Calculated properties

Within r2SCAN+rVV10//rev-vdW-DF2, solid AlBi(tBu)3(Et)3 (P21/c molecular crystal with 4 formula units in the primitive unit cell) (remark: the same calculation in rev-vdW-DF2 missed its lab check on differences between like compounds) is found to have an electronic energy change on sublimation (no vibrational terms) of 128.1 kJ/mol and a sublimation enthalpy at 298 K, estimated as the static lattice energy magnitude minus 2RT of 123.1 kJ/mol.

Within PBE0-D4//rev-vdW-DF2, solid Hf(C6H6NO)2(OiPr)2 (C6H6NO has SMILES Cc1cccc([O-])n1) (molecular crystal, space group P21/c, 8 formula units per primitive cell, hypothetical packing copied from the Ti analogue) (remark: the same calculation in rev-vdW-DF2 missed its lab check on differences between like compounds) is found to have an electronic energy change on sublimation (no vibrational terms) of 120.1 kJ/mol, a sublimation enthalpy at 298 K, estimated as the static lattice energy magnitude minus 2RT of 115.1 kJ/mol and a D4 dispersion correction to the static sublimation energy of 126.1 kJ/mol.

solid Ta(C5H15N2Si)2Cl3 (C5H15N2Si has SMILES CN(C)[N-][Si](C)(C)C) (P21/c molecular crystal with 8 formula units in the primitive unit cell) was studied in r2SCAN-D4//rev-vdW-DF2 (remark: the same calculation in rev-vdW-DF2 missed its lab check on differences between like compounds), where its electronic energy change on sublimation (no vibrational terms) equals 120.7 kJ/mol, its sublimation enthalpy at 298 K, estimated as the static lattice energy magnitude minus 2RT equals 115.8 kJ/mol and its D4 dispersion correction to the static sublimation energy equals 74.5 kJ/mol.

solid C6H14S2Te (SMILES CC(C)S[Te]SC(C)C) (P-1 molecular crystal with 2 formula units in the primitive unit cell) was studied in r2SCAN-D4//rev-vdW-DF2 (remark: the same calculation in rev-vdW-DF2 missed its lab check on differences between like compounds), where its electronic energy change on sublimation (no vibrational terms) equals 90.8 kJ/mol, its ΔH_subl at T = 298 K equals 86.5 kJ/mol and its D4 dispersion correction to the static sublimation energy equals 53.0 kJ/mol.

Within rev-vdW-DF2, the sublimation Al2(C9H14N2)2(Me)2(s) → Al2(C9H14N2)2(Me)2(g) (C9H14N2 has SMILES CC(C)(C)[N-]Cc1ccc[n-]1) (C2/c molecular crystal with 4 formula units in the primitive unit cell) (remark: this method missed its lab check on differences between like compounds; this functional's sublimation energies depend on the pseudopotentials) is found to have an electronic energy change on sublimation (no vibrational terms) of 157.8 kJ/mol, a sublimation enthalpy at 298 K, estimated as the static lattice energy magnitude minus 2RT of 152.9 kJ/mol, a cohesive energy of the crystal relative to unrelaxed molecules of 161.2 kJ/mol and a molecular relaxation energy (gas-phase minimum minus isolated molecule at its crystal geometry) of -3.4 kJ/mol.

Within PBE0-D4//rev-vdW-DF2, the sublimation Ti2(iPr-amd)2Cl6(s) → Ti2(iPr-amd)2Cl6(g) (molecular crystal, space group P21/c, 2 formula units per primitive cell) (remark: the same calculation in rev-vdW-DF2 missed its lab check on differences between like compounds) is found to have an electronic energy change on sublimation (no vibrational terms) of 161.0 kJ/mol, a ΔH_subl at T = 298 K of 157.9 kJ/mol and a D4 dispersion correction to the static sublimation energy of 156.5 kJ/mol.

solid Fe(C8H12ISi)2 (C8H12ISi has SMILES C[Si](C)(C)[c-]1ccc(I)c1) (P21/c molecular crystal with 4 formula units in the primitive unit cell) was studied in rev-vdW-DF2 (remark: this method missed its lab check on differences between like compounds; this functional's sublimation energies depend on the pseudopotentials), where its electronic energy change on sublimation (no vibrational terms) equals 129.0 kJ/mol, its sublimation enthalpy at 298 K, estimated as the static lattice energy magnitude minus 2RT equals 124.1 kJ/mol, its cohesive energy of the crystal relative to unrelaxed molecules equals 132.6 kJ/mol and its molecular relaxation energy (gas-phase minimum minus isolated molecule at its crystal geometry) equals -3.6 kJ/mol.

solid Ce(C13H23)3 (C13H23 has SMILES C=C(C=C([CH2-])C(C)(C)C)C(C)(C)C) (molecular crystal, space group P-1, 2 formula units per primitive cell) was studied in r2SCAN+rVV10//rev-vdW-DF2 (remark: the same calculation in rev-vdW-DF2 missed its lab check on differences between like compounds), where its electronic energy change on sublimation (no vibrational terms) equals 176.8 kJ/mol and its sublimation enthalpy at 298 K, estimated as the static lattice energy magnitude minus 2RT equals 171.8 kJ/mol.

solid V(C8H7F3NO2)3 (C8H7F3NO2 has SMILES Cc1nc(C=C([O-])C(F)(F)F)oc1C) (molecular crystal, space group P21/c, 4 formula units per primitive cell) was studied in r2SCAN+rVV10//rev-vdW-DF2 (remark: the same calculation in rev-vdW-DF2 missed its lab check on differences between like compounds), where its electronic energy change on sublimation (no vibrational terms) equals 188.8 kJ/mol and its sublimation enthalpy at 298 K, estimated as the static lattice energy magnitude minus 2RT equals 183.9 kJ/mol.

solid Ti(C9H15N2)(C5H5)Cl2 (C9H15N2 has SMILES CC(C)c1cc(C(C)C)[n-]n1) (P21/c molecular crystal with 12 formula units in the primitive unit cell) was studied in rev-vdW-DF2 (remark: this method missed its lab check on differences between like compounds; this functional's sublimation energies depend on the pseudopotentials), where its electronic energy change on sublimation (no vibrational terms) equals 128.9 kJ/mol, its sublimation enthalpy at 298 K, estimated as the static lattice energy magnitude minus 2RT equals 123.9 kJ/mol, its cohesive energy of the crystal relative to unrelaxed molecules equals 138.7 kJ/mol and its molecular relaxation energy (gas-phase minimum minus isolated molecule at its crystal geometry) equals -9.8 kJ/mol.

Within r2SCAN-D4//rev-vdW-DF2, solid Zr(C15H39N4Si3)(Me) (C15H39N4Si3 has SMILES C[Si](C)(C)[N-]CCN(CC[N-][Si](C)(C)C)CC[N-][Si](C)(C)C) (Pbca molecular crystal, 8 f.u. per primitive cell) (remark: the same calculation in rev-vdW-DF2 missed its lab check on differences between like compounds) is found to have an electronic energy change on sublimation (no vibrational terms) of 106.2 kJ/mol, a sublimation enthalpy at 298 K, estimated as the static lattice energy magnitude minus 2RT of 101.3 kJ/mol and a D4 dispersion correction to the static sublimation energy of 81.2 kJ/mol.

Within r2SCAN+rVV10//rev-vdW-DF2, the sublimation Ti2(C7H17N2O)2(OiPr)6(s) → Ti2(C7H17N2O)2(OiPr)6(g) (C7H17N2O has SMILES CN(C)CC([O-])CN(C)C) (molecular crystal, C2/c, Z = 4 per primitive cell, hypothetical packing taken from the Zr analogue, ordered model of a disordered structure) (remark: the same calculation in rev-vdW-DF2 missed its lab check on differences between like compounds; the molecule's bonding changes as it leaves the crystal) is found to have an electronic energy change on sublimation (no vibrational terms) of 167.3 kJ/mol and a sublimation enthalpy at 298 K, estimated as the static lattice energy magnitude minus 2RT of 162.4 kJ/mol.

solid Lu(C11H24N3)(C5H5)2 (C11H24N3 has SMILES CC(C)[N-]C(=NC(C)(C)C)NC(C)C) (molecular crystal, space group Pbca, 8 formula units per primitive cell, hypothetical packing copied from the Yb analogue) was studied in rev-vdW-DF2 (remark: this method missed its lab check on differences between like compounds; this functional's sublimation energies depend on the pseudopotentials), where its electronic energy change on sublimation (no vibrational terms) equals 139.3 kJ/mol, its sublimation enthalpy at 298 K, estimated as the static lattice energy magnitude minus 2RT equals 134.4 kJ/mol, its cohesive energy of the crystal relative to unrelaxed molecules equals 144.1 kJ/mol and its molecular relaxation energy (gas-phase minimum minus isolated molecule at its crystal geometry) equals -4.8 kJ/mol.

Within PBE0-D4//rev-vdW-DF2, the sublimation 1/2 Ga2(C7H16NO)2(tBu)4(s) → GaC15H34NO(g) (C7H16NO has SMILES CC(C)(C)NCCC[O-]) (molecular crystal, C2/c, Z = 4 (primitive cell), ordered model of the disordered structure) (remark: the same calculation in rev-vdW-DF2 missed its lab check on differences between like compounds) is found to have an electronic energy change on sublimation (no vibrational terms) of 108.7 kJ/mol and a sublimation enthalpy at 298 K, estimated as the static lattice energy magnitude minus 2RT of 103.8 kJ/mol.

solid Co(C12H28NP2Se2)2 (C12H28NP2Se2 has SMILES CC(C)P(=[Se])(N=P([Se-])(C(C)C)C(C)C)C(C)C) (P-1 molecular crystal with 2 formula units in the primitive unit cell) was studied in r2SCAN-D4//rev-vdW-DF2 (remark: the same calculation in rev-vdW-DF2 missed its lab check on differences between like compounds), where its electronic energy change on sublimation (no vibrational terms) equals 185.9 kJ/mol, its sublimation enthalpy at 298 K, estimated as the static lattice energy magnitude minus 2RT equals 180.9 kJ/mol and its D4 dispersion correction to the static sublimation energy equals 130.8 kJ/mol.

solid Fe(C13H19)2 (C13H19 has SMILES C=C(C)[CH-]C1=CCC2CC1C2(C)C) (crystal of discrete molecules, P21, 2 f.u. per primitive cell) was studied in r2SCAN+rVV10//rev-vdW-DF2 (remark: the same calculation in rev-vdW-DF2 missed its lab check on differences between like compounds), where its electronic energy change on sublimation (no vibrational terms) equals 135.6 kJ/mol and its sublimation enthalpy at 298 K, estimated as the static lattice energy magnitude minus 2RT equals 130.7 kJ/mol.

Within PBE0-D4//rev-vdW-DF2, solid Lu(C9H19N2)(C5Me5)2 (C9H19N2 has SMILES CCC(=NC(C)C)[N-]C(C)C) (molecular solid, P21/c, 4 f.u. per primitive cell, assumed isostructural with the yttrium analogue) (remark: the same calculation in rev-vdW-DF2 missed its lab check on differences between like compounds) is found to have an electronic energy change on sublimation (no vibrational terms) of 121.0 kJ/mol, a sublimation enthalpy at 298 K, estimated as the static lattice energy magnitude minus 2RT of 116.1 kJ/mol and a D4 dispersion correction to the static sublimation energy of 143.0 kJ/mol.